crystal, symmetry, system, functional, remark, result, measured
Al₂Ge₂Te₅, "P-3m1, trigonal", -, PET-OMAD-S (machine-learned potential), doubtful: it includes the strain energy of another functional's geometry, formation enthalpy -0.21 eV/atom, -
CN₄Ti₄V, "Immm, orthorhombic", "-1.5% biaxial strain in the (001) plane, other dimensions held", DFT-r2SCAN, -, average nearest-neighbour interatomic distance 2.076 Å; shortest Ti–neighbor distance in the first coordination shell 2.076 Å; maximum distance from Ti to its first-shell neighbors 2.131 Å, -
cuprite (Cu₂O), -, +2.4% biaxial strain in the (001) plane, HSEsol, -, computed band-gap energy 1.88 eV, unstrained Cu2O (Pn-3m): band gap = 2.2 eV (0 K)
Ge₂S₃Sc₂Se₂, "P3m1, trigonal", +0.5% biaxial strain in the (0001) plane, r2SCAN+rVV10, -, average volume per atom 21.8 Å3/atom, -